First-principles data

Q: What does r2SCAN+rVV10 give for an N atom (bonded to 2 H and N; donating an H bond to N) of intact adsorbed N2H4 on amorphous Si3N4 with NH2 and NH surface densities of 4.3 and 4.3 nm⁻², respectively (at a coverage of 0.86/nm²) (remark: one small patch, and a learned potential made the glass; the surface is metastable, as it has a lower form)?
A: The d(N–H) is 1.02 Å, the bonded N–N distance is 1.44 Å, the donated H-bond length (H···N) is 2.31 Å and the height along the surface normal, measured from the adsorbate-free slab's topmost heavy atom is 0.4 Å.